Simulation summary

The reaction H2O(g) → O(surface) + H2(g) on TiN (100) surface, bare before adsorption, with 2.8 × 10¹⁴ O atoms/cm² adsorbed (0.71 nm² slab cell) was studied in r2SCAN+rVV10 (remark: not checked against measurements; a rebuilt layer, which a real surface needn't reach), where its cumulative average reaction energy up to this coverage, starting from zero equals -0.64 eV.
Within ωB97M-V/SMD//B3LYP-D4 with 12 explicit outer waters and a learned potential's vibrations, the aqueous conversion of [WO(C3H4O3)(OH)2(H2O)] (octahedral, singlet, ligand bound by 1 alcohol O and 1 carboxyl O) to [WO2(C3H5O3)(OH)(H2O)] (octahedral, singlet, ligand bound by 1 alcohol OH and 1 carboxyl O, protonated at coordinated alcohol O) (balanced by liquid water; ligand, in any protonation state: L-lactate) (remark: not checked against measurements; unsure by about 10 kJ/mol) is found to have a standard Gibbs energy difference (products − reactants) at 25 °C of 2.0 kJ mol⁻¹.
Within CCSD(T)-corrected RPA+rSE//r2SCAN+rVV10, RuO$_{4}$/α-quartz SiO$_{2}$(0001), geminal silanol density 9.7 nm⁻² (coverage 0.70 × 10¹⁴ cm⁻², molecular state) (remark: not checked against measurements) is found to have an electronic adsorption energy ΔE$_{ads}$, exothermic negative of -0.35 eV.
Within GGA-PBEsol, wurtzite-type AlN with magnesium substituted on 16.7% and zirconium on 16.7% of the cation sites ((0001) growth plane, -3% biaxial strain, disorder represented by a single quasi-random Al$_{32}$Mg$_{8}$Zr$_{8}$N$_{48}$ supercell) (remark: not checked against measurements) is found to have a longitudinal acoustic velocity along c (open circuit) of 9.00 km s⁻¹.